Calculated properties

crystal  symmetry  experiment  functional  result
rock-salt RbI  -  density 3.6 g/cm³, cohesive energy 123.6 kcal/mol (experimental atomization energy per formula unit)  r2SCAN+rVV10  density 3.62 g/cm³; energy above competing phases -283 meV/atom; cohesive energy 2.85 eV/atom
TlHCO2  C2/c  -  DFT-r2SCAN  density 4.87 g/cm³; energy above competing phases 134 meV/atom; cohesive energy 4.46 eV/atom
Mg2Pd9Pb  I4mm, #107  -  DFT-r2SCAN  density 10.65 g/cm³; energy above competing phases 14 meV/atom; cohesive energy 4.00 eV/atom; states at Fermi level 0.77 per eV per atom
Na2MgSn  P63/mmc, #194  -  DFT-r2SCAN  density 2.85 g/cm³; energy above competing phases -39 meV/atom; cohesive energy 2.07 eV/atom
CuBe2BS4  Pmc21, #26  -  DFT-r2SCAN  density 3.21 g/cm³; energy above competing phases 3 meV/atom; cohesive energy 4.52 eV/atom
ZrNF  R-3m, #166  -  r2SCAN+D4  density 5.21 g/cm³; energy above competing phases 126 meV/atom
Th2SnPo  P-6m2, #187  -  DFT-r2SCAN  density 9.39 g/cm³; energy above competing phases 126 meV/atom; cohesive energy 5.01 eV/atom; states at Fermi level 0.58 per eV per atom
NbTeI  C2/m, #12  -  r2SCAN+rVV10  density 6.61 g/cm³; energy above competing phases 9 meV/atom; cohesive energy 4.19 eV/atom; states at Fermi level 0.33 per eV per atom